superlattice built from repeated rutile TiO2/SnO2 (100) bilayers, 7 + 1 cation layers per period, relaxed at zero stress, P2/m, referred to the ideal rutile unit cell axes / LDA (remark: the same calculation in r2SCAN+rVV10 missed its lab check; the rutile cell can't hold a distortion that may lower it; functionals disagree on whether it's polar; undoped rutile TiO2 comes out much too soft) / soft-mode frequency along the a axis: 197 cm⁻¹ / ω_soft (E ∥ b): 146 cm⁻¹ / soft-mode wavenumber along c: 56 cm⁻¹ / fractional soft-mode contribution to ε_ion along a: 0.72 / fractional soft-mode contribution to ε_ion along b: 0.90 / proportion of the ionic dielectric response along c arising from the soft phonon: 0.24
(111) MgO/CaO superlattice in the rock-salt structure, period of 2 + 2 cation planes, relaxed to zero stress, R-3m, pseudocubic frame with a ≤ b ≤ c / PBEsol (remark: the same calculation in r2SCAN+rVV10 missed its lab check) / soft-mode frequency along the a axis: 289 cm⁻¹ / ω_soft (E ∥ b): 289 cm⁻¹ / soft-mode wavenumber along c: 289 cm⁻¹ / fractional soft-mode contribution to ε_ion along a: 0.28 / fractional soft-mode contribution to ε_ion along b: 0.28 / proportion of the ionic dielectric response along c arising from the soft phonon: 0.28